Calculated properties

With r²SCAN, we obtain for Dy2OsB6 (Pbam) an elastic shear modulus of 201 GPa, a Young's modulus of elasticity of 463 GPa, a lateral contraction ratio ν of 0.15, a density of 10 g cm⁻³, an inverse volume compressibility of 220 GPa and an A^U of 0.04.
With r²SCAN, we obtain for La2Pd4Cu3 (Cmce) an imaginary part of the interband dielectric function at 0.5 eV of 51, an imaginary part of the interband dielectric function at 0.75 eV of 32, an imaginary part of the interband dielectric function at 1 eV of 27, an imaginary part of the interband dielectric function at 1.25 eV of 28, an imaginary part of the interband dielectric function at 1.5 eV of 25 and an imaginary part of the interband dielectric function at 2 eV of 22.